DFT results

1. Mg2Sn3S5 (R-3m): PET-OMat-S (machine-learned potential) formation energy -0.8 eV/atom
2. AlLa2 (C2/c): optB88-vdW (remark: doubtful: it includes the strain energy of another functional's geometry) formation energy -0.2 eV/atom